Calculated properties

* Cs2K2OAt2 [No. 139]: r2SCAN+D3(BJ) lowest optical phonon at the zone centre (negative if imaginary) 27.08 cm⁻¹, mean electronic relative permittivity 3.141, long-wavelength refractive index (mean over directions) 1.772
* ScIn2N3 [Imm2]: r2SCAN (remark: without LO-TO splitting) highest zone-center phonon frequency 589 cm-1
* KRbLaYTe4 [P2/m]: PBEsol computed band gap 1.3 eV
* infinite-layer SrCuO2, uniaxial strain ∥ [100]: +2.25%: WC density of states within about 0.2 eV of the Fermi level 0.182 states/eV per atom, mean Fermi velocity 6.696 10⁵ m/s